Calculated properties

compound & symmetry & method & D(E) averaged from about 0.2 eV below to about 0.2 eV above E_F [states/eV per atom] & mean magnitude of the group velocity on the Fermi surface [10⁵ m/s] \\
\hline
LaPdAg2 & R3m & r2SCAN+D3(BJ)-ATM & 0.462 & 5.423 \\